{"formula": "orthorhombic TeMoO6", "sg": "Cmmm", "xc": "r2SCAN", "mean electron effective mass [m_e]": 0.40}
{"formula": "tetragonal ZnSnO2", "sg": "P4mm", "xc": "PBE+D3(BJ)", "density [g/cm³]": 5.351, "mean distance to the nearest neighbour [Å]": 2.076, "lattice constant a [Å]": 3.888, "mean distance from the Zn site to its 4 nearest neighbours [Å]": 2.021}
{"formula": "Ba2SrTi3O9", "sg": "Cmmm", "xc": "PBEsol", "remark": "doubtful", "hole mass (harmonic mean over directions) [m_e]": 1.128}
{"formula": "tetragonal Ba2ScNbO6", "sg": "P4/mmm", "case": "-3% (001) biaxial strain, out-of-plane dimension fixed", "xc": "PBEsol", "remark": "doubtful", "hole mass (harmonic mean over directions) [m_e]": 1.566}
{"formula": "trigonal ordered Sb2Se0.5S0.5", "sg": "P-3m1", "xc": "optB88-vdW", "remark": "doubtful", "density of states within about 0.4 eV of the Fermi level [states/eV per atom]": 0.465}
{"formula": "hexagonal LiInPCl", "sg": "P-6m2", "xc": "PET-MAD-S 1.6 (machine-learned potential)", "volume [Å³/atom]": 25.5}
{"formula": "trigonal ordered Si0.5Ge0.25Sn0.25", "sg": "P3m1", "case": "-4.5% (0001) biaxial strain, out-of-plane dimension fixed", "xc": "rVV10", "calculated band gap [eV]": 0.00}
{"formula": "rhombohedral InF3", "sg": "R-3c", "case": "external pressure of 15 GPa", "xc": "r2SCAN", "lowest optical phonon at the zone centre (negative if imaginary) [cm⁻¹]": 43.08}
{"formula": "BN", "sg": "F-43m", "case": "+1% biaxial strain in the (001) plane", "xc": "PBE", "energy relative to the unstrained cell [meV/atom]": 3.028, "mean in-plane stress, positive in tension [GPa]": 8.448}
{"formula": "tetragonal PbSiC2", "sg": "P-4m2", "xc": "LDA", "volume [Å³/atom]": 13.6}
{"formula": "Bi6Se2Te7", "sg": "C2/m", "xc": "r²SCAN+rVV10", "calculated band gap [eV]": 0.73}
{"formula": "tetragonal ordered In0.5Ga0.25Al0.25Sb", "sg": "P-4m2", "case": "biaxial ε∥ = +1.2%, (001) plane", "xc": "PBEsol", "volume [Å³/atom]": 32.0}
{"formula": "rhombohedral TiWCO", "sg": "R3m", "xc": "PBEsol", "volume [Å³/atom]": 10.4}
{"formula": "tetragonal TaAl", "sg": "P4/mmm", "xc": "PET-OMat-S (machine-learned potential)", "volume [Å³/atom]": 16.8}
{"formula": "CeLaTe6", "case": "sheet, +1% biaxial strain in its plane", "xc": "r2SCAN", "remark": "doubtful", "net magnetic moment [μB/atom]": 0.10}
{"formula": "Sb", "sg": "Pm-3m", "xc": "PBE+SOC", "mean Fermi velocity [10⁵ m/s]": 15.16}